Computed values

formula & case & theory & result \\
\hline
(111) face of copper with one magnesium atom incorporated substitutionally in its first atomic layer & - & rev-vdW-DF2 & height of Mg above the clean surface's top atoms 0.55 Å; displacement of Mg from the lattice site 0.55 Å; distance from Mg to the nearest Cu 2.64 Å; Bader charge of Mg 1.36 e; largest displacement of a host atom 0.04 Å \\
Mg-doped Rh(100) (one substitutional dopant, site 1.8 Å below the surface) & - & rev-vdW-DF2 & height of Mg above the clean surface's top atoms -1.85 Å; displacement of Mg from the lattice site 0.02 Å; distance from Mg to the nearest Rh 2.66 Å; Bader charge of Mg 1.53 e; largest displacement of a host atom 0.03 Å \\
one magnesium atom incorporated on the aluminum sublattice of RhAl at 2.2 Å below the Al/Rh-terminated (110) face & - & rev-vdW-DF2 & height of Mg above the clean surface's top atoms -2.19 Å; displacement of Mg from the lattice site 0.00 Å; distance from Mg to the nearest Rh 2.57 Å; distance from Mg to the nearest Al 2.97 Å; Bader charge of Mg 1.52 e; largest displacement of a host atom 0.08 Å \\
Mg in place of one Ir atom 3.5 Å below the Si-terminated IrSi(011) surface & axes b < a < c & rev-vdW-DF2 & height of Mg above the clean surface's top atoms -3.27 Å; displacement of Mg from the lattice site 0.25 Å; distance from Mg to the nearest Si 2.53 Å; distance from Mg to the nearest Ir 2.70 Å; Bader charge of Mg 1.53 e; largest displacement of a host atom 0.36 Å \\